## amorphous ternary oxide containing gallium and zinc in a mole ratio of 5 to 1, Ga atom (bonded to 4 O; 3.70 Å from the defect) at an O vacancy holding one H (charge +1; as H on metal; the missing O was bonded to 3 Ga; nearest metals Ga at 1.8 Å, Ga at 2.3 Å, Ga at 3.1 Å, Zn at 3.1 Å and Ga at 3.5 Å)
HSE06 on r²SCAN geometries results
remark: such values missed their lab check; a learned potential made the glass
C_Q(⁷¹Ga): -19.3 MHz

## amorphous ternary oxide containing indium and gallium in a mole ratio of 1 to 2, Ga atom (bonded to 5 O; 3.76 Å from the defect) at an O vacancy holding one H (charge -1; as H on metal; the missing O was bonded to 2 In and 1 Ga; nearest metals In at 1.9 Å, In at 1.9 Å, Ga at 1.9 Å, In at 3.3 Å and Ga at 3.5 Å)
HSE06 on r²SCAN geometries results
remark: such values missed their lab check; a learned potential made the glass; metals trap two of the electrons, and in HSE06 such forms are almost never as stable as charge +1
C_Q(⁷¹Ga): 22.0 MHz

## amorphous ternary oxide containing indium and gallium in a mole ratio of 1 to 5, Ga atom (bonded to 4 O and 1 H; to 4 O without the defect; 1.73 Å from the defect) at an O vacancy holding one H (charge +1; as H on metal; the missing O was bonded to 1 In and 2 Ga; nearest metals Ga at 1.7 Å, Ga at 1.8 Å, In at 2.6 Å, Ga at 3.3 Å and In at 3.7 Å)
HSE06 on r²SCAN geometries results
remark: such values missed their lab check; a learned potential made the glass
C_Q(⁷¹Ga): 17.4 MHz

## amorphous Ga-Zn oxide (Ga:Zn = 1:5), Ga atom (bonded to 4 O at 1.83 to 1.91 Å), defect-free, quenched sample 6
HSE06 on r²SCAN geometries results
remark: such values missed their lab check; a learned potential made the glass
C_Q(⁷¹Ga): 7.7 MHz

## amorphous ternary oxide containing indium and gallium in a mole ratio of 2 to 1, Ga atom (bonded to 5 O; 3.56 Å from the defect) at an O vacancy holding one H (charge +1; as H on metal; the missing O was bonded to 2 In and 1 Ga; nearest metals In at 1.9 Å, Ga at 2.0 Å, In at 2.5 Å, In at 3.4 Å and In at 3.4 Å)
HSE06 on r²SCAN geometries results
remark: such values missed their lab check; a learned potential made the glass
C_Q(⁷¹Ga): 14.3 MHz

## amorphous mixed oxide of indium, gallium and zinc in the atomic proportions 2:3:1, Ga atom (bonded to 5 O at 1.82 to 2.10 Å), melt-quench model no. 3, without defects
DFT-r2SCAN results
remark: such values missed their lab check; a learned potential made the glass
C_Q(⁷¹Ga): 17.0 MHz
electric-field-gradient (EFG) asymmetry η: 0.50

## amorphous In-Ga-Zn oxide (In:Ga:Zn = 1:4:1), Ga atom (bonded to 5 O at 1.87 to 2.10 Å), defect-free, quenched sample 5
HSE06 on r²SCAN geometries results
remark: such values missed their lab check; a learned potential made the glass
C_Q(⁷¹Ga): 16.1 MHz

## amorphous mixed oxide of indium, gallium and zinc in the atomic proportions 1:2:1, Ga atom (bonded to 4 O at 1.82 to 1.90 Å) (the higher in coupling of 2 such), melt-quench model no. 6, without defects
HSE06 on r²SCAN geometries results
remark: such values missed their lab check; a learned potential made the glass
C_Q(⁷¹Ga): 16.9 MHz

## Ga<sub>2</sub>O<sub>3</sub> in the amorphous phase, Ga atom (bonded to 5 O; 3.62 Å from the defect) at an O vacancy holding two H (charge 0; as two H on metals; the missing O was bonded to 3 Ga; nearest metals Ga at 1.7 Å, Ga at 2.1 Å, Ga at 2.9 Å, Ga at 3.2 Å and Ga at 3.5 Å)
DFT-r2SCAN results
remark: such values missed their lab check; a learned potential made the glass
C_Q(⁷¹Ga): -8.9 MHz
electric-field-gradient (EFG) asymmetry η: 0.84

## amorphous ternary oxide containing gallium and zinc in a mole ratio of 2 to 1, Ga atom (bonded to 4 O; 2.97 Å from the defect) at interstitial H (charge -1; as H on metal; nearest metals Ga at 1.5 Å, Ga at 2.5 Å, Ga at 2.8 Å, Ga at 3.0 Å and Ga at 3.1 Å)
DFT-r2SCAN results
remark: such values missed their lab check; a learned potential made the glass; usually not the lowest form at this charge
C_Q(⁷¹Ga): -20.0 MHz
electric-field-gradient (EFG) asymmetry η: 0.09

## amorphous Ga-Zn oxide (Ga:Zn = 1:2), Ga atom (bonded to 4 O; 3.62 Å from the defect) at an O vacancy holding two H (charge 0; as two H on metals; the missing O was bonded to 1 Ga and 3 Zn; nearest metals Ga at 1.8 Å, Zn at 2.1 Å, Zn at 2.2 Å, Zn at 3.1 Å and Zn at 3.2 Å)
DFT-r2SCAN results
remark: such values missed their lab check; a learned potential made the glass; includes a lasting rearrangement of the glass
C_Q(⁷¹Ga): 11.2 MHz
electric-field-gradient (EFG) asymmetry η: 0.51

## amorphous ternary oxide containing gallium and zinc in a mole ratio of 1 to 1, Ga atom (bonded to 4 O; 1.83 Å from the defect) at an O vacancy (charge +2; the missing O was bonded to 3 Ga; nearest metals Ga at 1.8 Å, Ga at 2.2 Å, Ga at 2.5 Å, Zn at 2.9 Å and Zn at 3.8 Å)
DFT-r2SCAN results
remark: such values missed their lab check; a learned potential made the glass; includes a lasting rearrangement of the glass
C_Q(⁷¹Ga): -15.0 MHz
electric-field-gradient (EFG) asymmetry η: 0.89

## amorphous mixed oxide of indium, gallium and zinc in the atomic proportions 3:2:1, Ga atom (bonded to 4 O; 3.56 Å from the defect) at an O vacancy (charge +2; the missing O was bonded to 1 In and 2 Ga; nearest metals In at 2.3 Å, Ga at 2.3 Å, Ga at 2.4 Å, In at 2.9 Å and In at 3.4 Å)
HSE06 on r²SCAN geometries results
remark: such values missed their lab check; a learned potential made the glass; includes a lasting rearrangement of the glass
C_Q(⁷¹Ga): -18.2 MHz

## amorphous InGaZnO4 (cooled at 3 K/ps), Ga atom (bonded to 4 O at 1.81 to 1.88 Å) (the highest in coupling of 3 such), defect-free, quenched sample 6
HSE06 on r²SCAN geometries results
remark: such values missed their lab check; a learned potential made the glass
C_Q(⁷¹Ga): 17.1 MHz

## amorphous mixed oxide of indium, gallium and zinc in the atomic proportions 5:1:6, Ga atom (bonded to 4 O; 3.86 Å from the defect) at interstitial H (charge +1; as a hydroxyl; nearest metals Zn at 2.4 Å, Ga at 2.5 Å, In at 2.7 Å, In at 2.7 Å and In at 3.0 Å)
HSE06 on r²SCAN geometries results
remark: such values missed their lab check; a learned potential made the glass; includes a lasting rearrangement of the glass
C_Q(⁷¹Ga): 20.9 MHz